r2SCAN predicts that CsCl-type potassium fluoride has an electronic dielectric constant of 2.13. Experimentally, KF (Fm-3m) has an electronic permittivity of 1.8 (square of refractive index). HSE06 predicts that cristobalite-type phosphorus oxynitride (space group I2₁2₁2₁, orthorhombic) has an electronic dielectric constant of 2.93, a lowest zone-center optical phonon frequency of 220 1/cm and a highest Γ-point phonon frequency including LO–TO splitting of 1498 1/cm.